Simulation summary

With PET-OMat-S (machine-learned potential), we obtain for Ni5AuSn2 [Amm2] (uniaxially strained by -1.5% along [010]) a volume of 13.9 A^3/atom.
With DFT (PBEsol), we obtain for Pt4GeSi [C2/m] an enthalpy of formation of -0.57 eV per atom.